Computed values

[r2SCAN] sinoite (disilicon dinitride oxide), gold at an interstitial site, in the lowest form on its migration path (remark: not checked against measurements): relaxation volume (charge +1, Fermi level at the valence band top) = 1.6 Å³, relaxation volume (charge +1, Fermi level at the conduction band bottom) = 12.2 Å³
[harmonic transition-state theory on optB88-vdW//rev-vdW-DF2] IrF6 + B → IrF5 + BF reaction with all species adsorbed on Ir(100) (remark: the same calculation in rev-vdW-DF2 missed its lab check on barriers): log10 of the forward rate constant in s⁻¹ (200 °C, per site at unit coverages) = 5.2, log10 of the forward rate constant in s⁻¹ (300 °C, per site at unit coverages) = 6.4, log10 of the forward rate constant in s⁻¹ (400 °C, per site at unit coverages) = 7.2, log10 of the backward rate constant in s⁻¹ (300 °C, per site at unit coverages) = -16.4